According to DFT (PBEsol), the (110) surface of NbIrCuAl in F-43m, cubic (film thickness 4.3 Å) has a work function of 4.52 eV.
According to DFT (PBEsol), Mo4Cr5 in I4/mmm, tetragonal has a density of states within about 0.2 eV of the Fermi level of 0.710 states/eV per atom, a shear modulus (Hill average) of 123.8 GPa, a Young's modulus (Hill average) of 322.5 GPa, an elastic constant C11 of 486.6 GPa, an elastic constant C12 of 164.0 GPa and an elastic constant C13 of 166.8 GPa.
At the DFT (PBEsol) level, Cr substituting for Bi (site 1 of 2) in BiTaO4 in P-1 (1 in 4) shows a net spin moment of the cell of 3 μB.
At the DFT (PBEsol) level, Hf2GaN in P6_3/mmc, hexagonal shows a bulk modulus of 171 GPa.
At the hybrid DFT (HSE06) level, Nb on the Ti site in TiPtSi in Pnma, orthorhombic (substitution level 1/8) shows a substitution energy of 0.51 eV.
At the hybrid DFT (HSE06) level, In on the Sn site (next to 2 Si and 2 Sn) in Sn4Ge3Si9 in Pm, monoclinic (substitution level 1/8) shows a computed widest gap near the Fermi level of 0.219 eV and a computed gap between filled and empty levels of 0.000 eV.
At the hybrid DFT (HSE06) level, MgPd2Ga in P6_3/mmc, hexagonal shows a density of states within about 0.4 eV of the Fermi level of 0.309 states/eV per atom.
At the DFT (r2SCAN) level, Sb on the Ge site (site 3 of 3) in La2Pt3AgGe4 in C222, orthorhombic (substitution level 1/12) shows a substitution energy of -0.29 eV.
According to rMS-RPBEl, S on the Te site (site 1 of 2) in Y4SnPTe2 in P2/m, monoclinic (substitution level 1/8) has a substitution energy of -0.32 eV.
According to DFT (r2SCAN), a neutral vacant Pd site in TiPdNiSn in F-43m, cubic (supercell size: 32 atoms) has a mean outward shift of the defect site's first shell of neighbours of -0.107 Å and a largest shift of a host atom of 0.170 Å.
At the DFT (PBEsol) level, Zn on the Mo site in delta1-MoN (dopant: Zn, 3.7%) shows a density of states within about 0.4 eV of the Fermi level of 0.517 states/eV per atom.
At the r2SCAN+rVV10 level, the (001) surface of TlMnCl3 in Pnma (14.4 Å film) shows an ionization potential of 5.96 eV.
According to DFT (r2SCAN), BaSr2Zn in P4mm, tetragonal has a density of states within about 0.2 eV of the Fermi level of 1.040 states/eV per atom.
According to DFT (r2SCAN), Au4Ag2Li3 in C2/m, monoclinic has a volume of 16.3 Å³/atom.
According to HSE12s, a sheet of TaPtS2Se2 in Cm (2 layers) has a density of states within about 0.2 eV of the Fermi level of 0.512 states/eV per atom.
At the DFT (r2SCAN) level, a neutral vacant Se site (next to 3 Ba and 3 Ca) in BaCa3Se4 in P6_3/mmc, hexagonal (supercell size: 48 atoms) shows a mean outward shift of the defect site's first shell of neighbours of -0.007 Å and a largest shift of a host atom of 0.022 Å.
According to SCAN+rVV10, HfZrTi2As2 in Cmcm, orthorhombic has a formation energy of -1.04 eV/atom.
At the vdW-DF2 level, the (010) surface of HfTiGe4 in Amm2, orthorhombic (film thickness 3.7 Å) (remark: doubtful: it includes the strain energy of another functional's geometry) shows a surface energy of 0.97 J/m2.
According to hybrid DFT (HSE06), SrCuTaS4 in P2_1/m, monoclinic has a volume of 27.5 Å³/atom.
According to hybrid DFT (HSE06), Ir on the Pd site in TiPd2 in I4/mmm, tetragonal (substitution level 1/18) has a density of states within about 0.4 eV of the Fermi level of 0.462 states/eV per atom.
According to DFT (PBEsol), the (10-10) surface of Mg3La3Ir2Au in P-62m, hexagonal (film thickness 6.5 Å) has a surface energy of 1.07 J/m2.
At the AM05 level, a neutral Ti-on-W antisite in HfWTi3C5 in R3m (40-atom cell, from the pure elements) (remark: doubtful: it includes the strain energy of another functional's geometry) shows a formation energy of -1.98 eV.
At the vdW-DF3-opt1 level, Co on the vanadium site in C15 TaV2 in Fd-3m, cubic (substitution level 1/16) shows a density of states within about 0.4 eV of the Fermi level of 0.991 states/eV per atom.
At the DFT (r2SCAN) level, Mn5NiCo4 in P4/mmm, tetragonal shows a magnetic moment of 2.12 μB/atom.